Computed values

We ran r2SCAN+SOC on NaLi2BiBr6 [R-3, no. 148] (+0.75% (0001) biaxial strain) and found that its energy difference ΔE with respect to the unstrained lattice is 0.405 meV atom⁻¹ and its direction-averaged in-plane stress σip (positive for tension) is 0.291 GPa.
We ran r2SCAN on NaFeS3 [R-3, no. 148] (-2% (0001) biaxial strain) and found that its energy difference ΔE with respect to the unstrained lattice is 6.890 meV atom⁻¹ and its direction-averaged in-plane stress σip (positive for tension) is -2.930 GPa.
When ordered Mg0.75Cd0.25Te [P-43m, no. 215] (under uniaxial strain of -0.5% in the [111] direction) is calculated with PBEsol, the energy difference ΔE with respect to the unstrained lattice is 0.122 meV atom⁻¹ and the uniaxial stress σ (positive in tension) is -0.219 GPa.
We ran HSE06 on ordered In0.5Ga0.5Te [I4/mcm, no. 140] (under uniaxial strain of -1.5% in the [100] direction, other dimensions fixed) and found that its energy difference ΔE with respect to the unstrained lattice is 0.798 meV atom⁻¹ and its uniaxial stress σ (positive in tension) is -0.550 GPa.
We ran CHGNet 0.3.0+D3(BJ) (machine-learned potential) on GaAlN2 [I-42d] (+0.8% biaxial strain in the (100) plane) and found that its energy difference ΔE with respect to the unstrained lattice is 0.752 meV atom⁻¹ and its direction-averaged in-plane stress σip (positive for tension) is 1.273 GPa.
When Pd2In3 [P-3m1] (+2.4% uniaxial strain along [0001]) is calculated with HSE06 (remark: doubtful), the energy difference ΔE with respect to the unstrained lattice is 4.506 meV atom⁻¹.
When ZrNbAs [I4/mmm, no. 139] ((001) biaxial strain, ε∥ = +1.6%, ε⊥ = 0) is calculated with PET-OMAD-S (machine-learned potential), the energy difference ΔE with respect to the unstrained lattice is 9.002 meV atom⁻¹ and the direction-averaged in-plane stress σip (positive for tension) is 4.864 GPa.
When Al3PAsSb [Cm, no. 8] (shear strain of +2.25% between the [010] and [001] directions) is calculated with r2SCAN, the energy difference ΔE with respect to the unstrained lattice is 1.700 meV atom⁻¹ and the shear stress is 1.004 GPa.
We ran PBEsol on Ge2Sn4Se5Te [P3m1] (-1.5% biaxial strain in the (11-20) plane) and found that its energy difference ΔE with respect to the unstrained lattice is 3.494 meV atom⁻¹ and its direction-averaged in-plane stress σip (positive for tension) is -1.540 GPa.
We ran MACE-MPA-0+D3(BJ) (machine-learned potential) on chalcopyrite CdGeAs2 [I-42d] (-3% uniaxial strain along [110]) and found that its energy difference ΔE with respect to the unstrained lattice is 4.149 meV atom⁻¹ and its uniaxial stress σ (positive in tension) is -1.751 GPa.
When β-beryllium monoxide (under uniaxial strain of +1% in the [001] direction, other dimensions fixed) is calculated with r2SCAN-L, the energy difference ΔE with respect to the unstrained lattice is 0.817 meV atom⁻¹ and the uniaxial stress σ (positive in tension) is 4.587 GPa.
We ran SevenNet-l3i5 (machine-learned potential) on Cs2Sr2PBi [P4mm, no. 99] (-1.5% (100) biaxial strain) and found that its energy difference ΔE with respect to the unstrained lattice is 2.392 meV atom⁻¹ and its direction-averaged in-plane stress σip (positive for tension) is -0.568 GPa.
When YNbO4 (yttrium orthoniobate) [P2/c, no. 13] (under uniaxial strain of -2.4% in the [100] direction) is calculated with CHGNet 0.3.0 (machine-learned potential), the energy difference ΔE with respect to the unstrained lattice is 4.289 meV atom⁻¹ and the uniaxial stress σ (positive in tension) is -4.355 GPa.
When AlNbO4 [Cmmm] (+3% uniaxial strain along [100], other dimensions held) is calculated with MACE-MPA-0+D3(BJ) (machine-learned potential), the energy difference ΔE with respect to the unstrained lattice is 14.38 meV atom⁻¹ and the uniaxial stress σ (positive in tension) is 14.25 GPa.
When Tl2HgSiSe4 [I-42m, no. 121] (-1.5% (100) biaxial strain) is calculated with r2SCAN, the energy difference ΔE with respect to the unstrained lattice is 2.394 meV atom⁻¹ and the direction-averaged in-plane stress σip (positive for tension) is -0.936 GPa.
When chalcopyrite CuBSe2 (+1.5% (001) biaxial strain) is calculated with rVV10, the energy difference ΔE with respect to the unstrained lattice is 2.863 meV atom⁻¹ and the direction-averaged in-plane stress σip (positive for tension) is 1.709 GPa.
When cubic cadmium monosulfide [F-43m, no. 216] (+3% (111) biaxial strain) is calculated with r2SCAN, the energy difference ΔE with respect to the unstrained lattice is 13.15 meV atom⁻¹ and the direction-averaged in-plane stress σip (positive for tension) is 2.874 GPa.
When Ag8Al [I4/mmm, no. 139] (-3% (110) biaxial strain) is calculated with r2SCAN+SOC (remark: doubtful), the energy difference ΔE with respect to the unstrained lattice is 10.54 meV atom⁻¹.
We ran r2SCAN on MgGeN2 (magnesium germanium nitride) [I-42d, no. 122] (-3.6% (110) biaxial strain) and found that its energy difference ΔE with respect to the unstrained lattice is 29.41 meV atom⁻¹ and its direction-averaged in-plane stress σip (positive for tension) is -10.83 GPa.
We ran PET-OMat-S (machine-learned potential) on MgSe2 [R-3m, no. 166] (+2.4% (0001) biaxial strain) and found that its energy difference ΔE with respect to the unstrained lattice is 7.108 meV atom⁻¹ and its direction-averaged in-plane stress σip (positive for tension) is 1.771 GPa.
We ran r2SCAN on ordered Cd0.75Zn0.25Se0.75Te0.25 [Pm, no. 6] (-1.6% (010) biaxial strain) and found that its energy difference ΔE with respect to the unstrained lattice is 3.394 meV atom⁻¹ and its direction-averaged in-plane stress σip (positive for tension) is -1.163 GPa.
We ran LDA on rock-salt MgSe [Fm-3m] (+3.6% uniaxial strain along [001], other dimensions held) and found that its energy difference ΔE with respect to the unstrained lattice is 9.302 meV atom⁻¹ and its uniaxial stress σ (positive in tension) is 3.950 GPa.
When CsAgHfF6 [P312, no. 149] (shear strain of +2.25% between the [1-100] and [11-20] directions) is calculated with PBEsol, the energy difference ΔE with respect to the unstrained lattice is 0.147 meV atom⁻¹ and the shear stress is 0.099 GPa.
We ran MACE-MPA-0 (machine-learned potential) on NiCu3In2 [P-3m1, no. 164] (-1.2% (10-10) biaxial strain) and found that its energy difference ΔE with respect to the unstrained lattice is 1.199 meV atom⁻¹ and its direction-averaged in-plane stress σip (positive for tension) is -0.789 GPa.
When Hf5Cd [P4/mmm, no. 123] (under uniaxial strain of +1% in the [100] direction) is calculated with SevenNet-l3i5 (machine-learned potential), the energy difference ΔE with respect to the unstrained lattice is 0.401 meV atom⁻¹ and the uniaxial stress σ (positive in tension) is 0.562 GPa.
We ran TPSS on ordered Mg0.5Cd0.5S [P-4m2, no. 115] ((001) biaxial strain, ε∥ = -3.6%, ε⊥ = 0) and found that its energy difference ΔE with respect to the unstrained lattice is 25.37 meV atom⁻¹ and its direction-averaged in-plane stress σip (positive for tension) is -4.939 GPa.
When LiHSe (lithium hydroselenide) [Cc, no. 9] (under uniaxial strain of +1.6% in the [001] direction, other dimensions fixed) is calculated with r2SCAN, the energy difference ΔE with respect to the unstrained lattice is 0.466 meV atom⁻¹ and the uniaxial stress σ (positive in tension) is 0.510 GPa.
We ran r2SCAN+rVV10 on moganite (silicon(IV) oxide) (+3% (100) biaxial strain) and found that its energy difference ΔE with respect to the unstrained lattice is 4.410 meV atom⁻¹ and its direction-averaged in-plane stress σip (positive for tension) is 1.841 GPa.
We ran EAM (force field) on L12 trinickel aluminide (under uniaxial strain of +2% in the [001] direction) and found that its energy difference ΔE with respect to the unstrained lattice is 1.654 meV atom⁻¹ and its uniaxial stress σ (positive in tension) is 2.546 GPa.
When CuGeP2 [I-42d] (-1% biaxial strain in the (001) plane) is calculated with PET-OMat-S (machine-learned potential), the energy difference ΔE with respect to the unstrained lattice is 0.974 meV atom⁻¹ and the direction-averaged in-plane stress σip (positive for tension) is -0.806 GPa.
When HfS3 (hafnium trisulphide) [P2_1/m, no. 11] (under uniaxial strain of +3% in the [100] direction) is calculated with optB88-vdW, the energy difference ΔE with respect to the unstrained lattice is 5.544 meV atom⁻¹ and the uniaxial stress σ (positive in tension) is 2.759 GPa.
We ran BEEF-vdW on In2GaP2As [I-4m2, no. 119] ((001) biaxial strain, ε∥ = +3%, ε⊥ = 0) and found that its energy difference ΔE with respect to the unstrained lattice is 16.66 meV atom⁻¹ and its direction-averaged in-plane stress σip (positive for tension) is 3.271 GPa.